According to r2SCAN, the point defect V_N⁰ (next to 3 Si and 1 Zn) in zinc silicon nitride (R3m, no. 160) ((0001) biaxial strain ε = -1.2% (indexed on the ordered crystal's axes), 28 atoms per cell, elemental reference states) (remark: doubtful: it includes the strain energy of another functional's geometry) has a formation enthalpy of 5.4 eV.

According to PET-OMAD-S (machine-learned potential), the point defect V_Pt⁰ (site 1 of 2) in BaPt₂Sb₆Sr (C2, no. 5) (30-atom supercell, referenced to the pure elements) has a formation enthalpy of 0.9 eV.

According to LDA, the point defect S_Se⁰ in Mo₂S₃Se (Pmn2₁, no. 31) (24-atom supercell, referenced to the pure elements) (remark: doubtful: it includes the strain energy of another functional's geometry) has a formation enthalpy of -0.6 eV.

According to RPBE, the point defect Tiᵢ⁰ in C₂SiTi (P3m1, no. 156) (36-atom supercell, referenced to the pure elements) (remark: doubtful: it includes the strain energy of another functional's geometry) has a formation enthalpy of 2.8 eV.

At the PBE level, the point defect Cuᵢ⁰ in CuAu-ordered AsGa₂P (32-atom supercell, referenced to the pure elements) (remark: doubtful: it includes the strain energy of another functional's geometry) shows a formation enthalpy of 2.6 eV.

At the PBEsol level, the point defect Ge_Si⁰ in zinc-blende GeSi (Si-rich limit, 32-atom supercell) (remark: doubtful) shows a formation enthalpy of -0.1 eV.

At the PBE level, the point defect V_N⁰ (site 4 of 8) in Ge₅N₈Sn (Pm, no. 6) (28-atom supercell, referenced to the pure elements) shows a formation enthalpy of 2.1 eV.

According to r2SCAN, the point defect Ga_Al⁰ in AlGaTi₂ (Cmmm, no. 65) (32-atom supercell, referenced to the pure elements) (remark: doubtful: it includes the strain energy of another functional's geometry) has a formation enthalpy of -0.2 eV.